Hg2PO3F (space group Ibam)
functional: DFT-r2SCAN
nearest-neighbour P–O distance: 1.51 Å
nearest-neighbour P–F distance: 1.58 Å
nearest-neighbour Hg–O distance: 2.32 Å

francium thallium gallium fluoride (Fr2TlGaF6) (space group Fm-3m)
functional: DFT-r2SCAN
energy separation between the two highest valence bands: 1.37 eV

Mo2Te3Se (space group Pm)
functional: r²SCAN+rVV10
elastic shear modulus: 21.6 GPa
modulus of elasticity: 54.6 GPa
Poisson's ratio: 0.27
D_calc: 7.18 g/cm3
incompressibility K: 25.9 GPa
universal elastic anisotropy (A_U): 5.9

CsRbSiS3 (space group C2/m)
functional: r²SCAN+rVV10
conduction-band effective mass: 1.20 mₑ

Nb3SeBr4Cl3 (space group P3m1)
functional: r²SCAN+rVV10
computed minimum direct band gap: 0.98 eV

RbSnBr2F (space group P21/m)
functional: r²SCAN+rVV10 shifted to the HSE06 gap
photon energy at which the direct absorption coefficient reaches 1 μm⁻¹: 3.64 eV
computed optical absorption onset relative to E_g: 0.04 eV
photon energy at which the direct absorption coefficient reaches 10 μm⁻¹: 4.24 eV
α_dir(589 nm): 0.00 per μm
maximum theoretical PV efficiency for a 0.5-micrometer-thick absorber (direct absorption only): 0.7 %

intermetallic Sc3HfZn2 (space group P4/mmm)
functional: DFT-r2SCAN
density of states at the Fermi energy: 0.86 per eV per atom

rubidium thallium iodide (Rb2TlI3) (space group C2/m)
functional: r²SCAN+rVV10
average Rb Bader charge: 0.82 e
average Tl Bader charge: 0.61 e
average I Bader charge: -0.75 e

Zr9V4S (space group Cmcm)
functional: DFT-r2SCAN
average Zr Bader charge: 0.47 e
average V Bader charge: -0.61 e
average S Bader charge: -1.76 e

Nb5VMo4 (space group P4/mmm)
functional: DFT-r2SCAN
volume scaling exponent of the magnetic moment: 7.71
incompressibility K: 190 GPa

intermetallic Co3InSn2 (space group P6/mmm)
functional: DFT-r2SCAN
elastic constant C11: 197 GPa
elastic constant C12: 80.4 GPa
elastic constant C13: 51.7 GPa
elastic constant C33: 228 GPa
elastic constant C44: 63.9 GPa

Fe3RhIr3 (space group P63/m)
functional: DFT-r2SCAN
formation energy per atom: -0.08 eV/atom

intermetallic CoCu3In6 (space group P3m1)
functional: DFT-r2SCAN
formation energy per atom: 0.00 eV/atom

CeCoAl4 (space group Pmma)
functional: DFT-r2SCAN
Co-site V_zz: -0.98 ×10²¹ V/m²
quadrupole asymmetry parameter for cobalt: 0.09
modulus of the cobalt nuclear quadrupole coupling e²Qq/h: 9.97 MHz
max. NQR freq. (Co): 2.13 MHz

barium nickel phosphide (BaNiP) (space group P21/c)
functional: DFT-r2SCAN
real part of the dielectric function at 633 nm: 2.4
imaginary part of the dielectric function at 633 nm: 9.6

C13H14BrN3O2 (space group P-1)
functional: r²SCAN+rVV10
bulk elastic modulus: 14 GPa